TaVSSe3 (P3m1) by optB88-vdW (remark: doubtful: it includes the strain energy of another functional's geometry) → E_f -0.92 eV/atom
Sr5Pt2Sn (I4/mcm, #140) by OFR2 (remark: doubtful: it includes the strain energy of another functional's geometry) → E_f -0.73 eV/atom
Hg3Cd5S7Se (P3m1) by PET-MAD-S 1.6 (machine-learned potential) → E_f -0.59 eV/atom
Zr4C2TeSe (P-6m2, #187) by GGA-PBEsol → E_f -1.17 eV/atom
KAuTeSe2 (C2/c, #15) by PET-OMat-S+D3(BJ) (machine-learned potential) → E_f -0.44 eV/atom
HfZr2S6 (P-31m) by MACE-MPA-0+D3(BJ) (machine-learned potential) → E_f -1.66 eV/atom
Bi2SbS2 (C2/m, #12) by LAK → E_f -0.27 eV/atom
HfPd2O6 (P-31m) by RPA@r2SCAN → E_f -1.44 eV/atom
CaCuOTe (P4/nmm, #129) by GGA-PBEsol → E_f -1.15 eV/atom
CaAu4Bi2 (R-3m) by r2SCAN+rVV10 (remark: doubtful: it includes the strain energy of another functional's geometry) → E_f -0.20 eV/atom
Hg6S5Se (C222, #21) by PET-OMat-S (machine-learned potential) → E_f -0.13 eV/atom
K2TeAt6 (I4/m) by r2SCAN+rVV10 (remark: doubtful: it includes the strain energy of another functional's geometry) → E_f -0.94 eV/atom
GdCuO3 (R-3c, #167) by SevenNet-0 (machine-learned potential) → E_f -1.97 eV/atom
TaNbNiAl5 (Pmm2, #25) by optPBE-vdW → E_f -0.32 eV/atom
CaAg6Sn2 (P4/mmm) by HSE → E_f -0.14 eV/atom
Rb2Pb3Te5 (C2/m, #12) by r²SCAN → E_f -0.65 eV/atom
RuAsP (P2/m, #10) by GGA-PBEsol → E_f -0.52 eV/atom
Nb3WCN2 (Imm2, #44) by BEEF-vdW (remark: doubtful: it includes the strain energy of another functional's geometry) → E_f -0.63 eV/atom
Ti4Ru3Cu (C2/m) by PET-OMAD-S (machine-learned potential) → E_f -0.55 eV/atom
Au2HgSnS2Te2 (Fmm2, #42) by r2SCAN+D3(BJ) → E_f -0.12 eV/atom
HfV3SiC2 (Cmcm) by MACE-MPA-0 (machine-learned potential) → E_f -0.59 eV/atom
RuRh (Pmma, #51) by RPA@PBEsol (remark: doubtful: it includes the strain energy of another functional's geometry) → E_f 0.01 eV/atom
CsInBiH (P3m1, #156) by BLYP → E_f -0.30 eV/atom
Ti4MnCu3 (P4/mmm, #123) by MACE-MPA-0 (machine-learned potential) → E_f -0.14 eV/atom
TiCuB (Cmcm, #63) by PET-OMat-S (machine-learned potential) → E_f -0.60 eV/atom
Ru4CuRh3Co6 (Pm, #6) by SevenNet-l3i5 (machine-learned potential) → E_f 0.13 eV/atom
pyrite-type SiO2 by RPA@r2SCAN → E_f -2.56 eV/atom; vs experimental value: SiO2 (alpha, P3121): formation enthalpy -910.94 kJ/mol (298 K)
TaRhNiZn (I-4m2, #119) by GGA-PBEsol → E_f -0.41 eV/atom
Mn3SnN (Cmcm, #63) by HSE (remark: doubtful: it relaxed to a cell whose proportions differ from the given one's by over 8%) → E_f -0.14 eV/atom
Ga2SiSe (Aem2, #39) by MACE-MPA-0 (machine-learned potential) → E_f -0.20 eV/atom
Cu3In (Pmmn) by HSE → E_f -0.05 eV/atom
Hf5TaAlC3 (P3m1) by HSE (remark: doubtful: it includes the strain energy of another functional's geometry) → E_f -0.59 eV/atom